Computed values

Compound & Symmetry & Method & Remark & c lattice constant [Å] \\
\hline
LiAu3 & Fmmm, orthorhombic & r²SCAN & doubtful: two programs disagree under PBEsol & 8.342 \\